Computed values

| Formula | Space group | Case | Functional | Result |
|---|---|---|---|---|
| orthorhombic InAl3P3Sb | No. 25 | -1% axial strain in the [001] direction | MACE-MPA-0 (machine-learned potential) | ΔE vs. the undeformed cell 0.462 meV per atom; σ_uniaxial (tensile > 0) -0.594 GPa |
| AlB2-type uranium disilicide | - | (10-10) biaxial strain, ε = +3% | PET-OMat-S (machine-learned potential) | ΔE vs. the undeformed cell 15.96 meV per atom; mean biaxial stress (tension positive) 4.437 GPa |
| fluorite-type PtSn2 | - | +4.5% shear deformation between [110] and [001] | PET-MAD-S 1.6 (machine-learned potential) | ΔE vs. the undeformed cell 2.397 meV per atom; shear component of the stress tensor 0.781 GPa |
| trigonal Be3Zn3S4Te2 | No. 156 | (0001) biaxial strain, ε = +0.75% | PET-OMat-S (machine-learned potential) | ΔE vs. the undeformed cell 0.977 meV per atom; mean biaxial stress (tension positive) 1.023 GPa |
| rhombohedral Sc4RhCo2Hg | No. 166 | (0001) biaxial strain, ε = -2.4% | MACE-MPA-0 (machine-learned potential) | ΔE vs. the undeformed cell 9.690 meV per atom; mean biaxial stress (tension positive) -3.877 GPa |
| tetragonal In3Ga2As3Sb2 | No. 119 | -2.4% axial strain in the [100] direction | GGA-PBEsol | ΔE vs. the undeformed cell 3.982 meV per atom; σ_uniaxial (tensile > 0) -1.877 GPa |
| TiSi2O6 | C2 | +1.8% shear strain between [001] and [010] | rigid-ion Morse (force field) | ΔE vs. the undeformed cell 0.416 meV per atom; shear component of the stress tensor 0.507 GPa |
| rhombohedral TiMnO3 | No. 161 | (0001) biaxial strain, ε = -1.6% | rigid-ion Morse (force field) | ΔE vs. the undeformed cell 6.566 meV per atom; mean biaxial stress (tension positive) -6.179 GPa |